ωB97M-V without VV10//ωB97X-D3(BJ) predicts that gaseous MoPhCl5 (name: pentachloro(phenyl)molybdenum) (remark: not checked against measurements) has a mean static electronic polarizability ⟨α⟩ of 30.3 Å^3.

optB88-vdW//r2SCAN+rVV10 gives H2 adsorbed on a-Si3N4 (NH2: 4.3 nm⁻², NH: 4.3 nm⁻²) after Mo(cht)(CO)3(g) → Mo(cht)(CO)2(ads) + CO(g) (slab cell with a surface area of 1.16 nm²) (remark: not checked against measurements; one patch of a glass that a learned potential made; the slab has a lower form) an adsorption energy for molecular (undissociated) adsorption, negative if favorable of -0.10 eV.

r2SCAN+rVV10 predicts that pyridine adsorbed on amorphous HfO2 with 6.7 F per nm² (molecular adsorbate, areal density 0.84 nm⁻²) (remark: one small patch, and a learned potential made the glass; the surface is metastable, as it has a lower form) has a shortest bond from adsorbate N to surface Hf of 2.46 Å and a largest-magnitude change in C-N bond length on adsorption (signed) of 0.012 Å.

DD-PBE0 gives an O vacancy that has trapped two H in amorphous In–Ga–Zn oxide of composition In:Ga:Zn = 3:1:2 (sample of 7 electron-trapping sites, Fermi energy at the conduction band edge) (remark: a learned potential made the glass; not checked against measurements) a proportion of sites with equilibrium charge state +2 of 100 %.

transition-state theory on ωB97M-V//r2SCAN+rVV10 gives the reaction [C5H9O2]* + HfCl4 → Cl* + [C5H9O2]HfCl3 at a full inhibitor layer of pivalic acid (bound by tBuCOOH + OH* → C5H9O2* + H2O; 2.8 per nm²), less one molecule per cell, on amorphous SiO2 with 4.1 OH per nm² (1.45 nm² cell, gas at 10 Pa) (remark: not checked against measurements; one patch of a glass that a learned potential made; the slab has a lower form; with estimated vibrations) a log10 of the rate constant from the adsorbed state in s⁻¹ at 250 °C of -1.5.

rev-vdW-DF2 gives CH2CHCH2 adsorbed on Co/Si-terminated CoSi(100) precovered with 12.8 Si per nm² (1.17 nm² cell) (remark: the surface itself rearranges) a shortest C–Si bond length between adsorbate and surface of 1.91 Å, an intra-adsorbate C–H bond length of 1.10 Å and a maximum C–C bond distance in the adsorbate of 1.56 Å.

transition-state theory on rev-vdW-DF2//r2SCAN+rVV10 gives MoCl5 adsorbed on a full inhibitor layer of butylamine (bound by BuNH2 → C4H10N* + ½ H2; 5.9 per nm²) on clean Mo(110) (cell footprint 1.54 nm², gas pressure set to 10 Pa) (remark: not checked against measurements; each molecule is taken to wait as the bound ion; it binds more strongly between the inhibitors; the adsorbed precursor is ionized, so this holds only at about one per cell; with estimated vibrations) a log10 θ_eq of the intact molecule at 400 °C, neglecting reactions of -3.9.

r2SCAN+rVV10//rev-vdW-DF2 gives dissociation of adsorbed cyclo[CH2CH2CH2CH2CH] into cyclo[CH2CH2CH2CHCH]* and H* on Co(0001) (remark: the same calculation in rev-vdW-DF2 missed its lab check) an activation barrier relative to the adsorbed reactant of 0.15 eV.

DD-r2SCAN gives a Va_O center in hexagonal lanthanum oxide (6-fold La-coordinated O site, mean distance 2.73 Å, total magnetic moment 1 μB for q = +1 and 0 μB for q = 0) (remark: such values missed their lab check) a 0 K emission peak width (FWHM) for capture of a CBM electron by the +1 charge state of 0.40 eV.

optB88-vdW//rev-vdW-DF2 gives splitting of CCHC(CC)CHCHCC* into co-products CCHCCHCHCC* and C2* on the (0001) face of ruthenium (remark: not checked against measurements) a reaction energy for separately adsorbed reactants and products of 0.16 eV.

transition-state theory on r2SCAN+rVV10 gives an isolated O adatom on the bare GaN(10-10) surface (remark: this method missed its lab check on barriers; the search for paths was incomplete; the program warned about an electronic state) a hop frequency per pathway in the easiest direction at 25 °C of 2e-05 s⁻¹, a hop frequency per pathway in the easiest direction at 100 °C of 0.087 s⁻¹, a hop frequency per pathway in the easiest direction at 250 °C of 1200 s⁻¹ and a hop frequency per pathway in the easiest direction at 400 °C of 250000 s⁻¹.

ωB97X-D3(BJ) predicts that gaseous ScOBr (name: bromooxoscandium) has an ω_1 (harmonic, 3 modes in ascending order) of 114 cm-1, an ω_2 (harmonic, 3 modes in ascending order) of 309 cm-1 and an ω_3 (harmonic, 3 modes in ascending order) of 1022 cm-1.